DFT results

When the (0 0 1) facet of alphaII-VO(PO₄) is calculated with r²SCAN+rVV10, the surface energy is 0.21 J/m².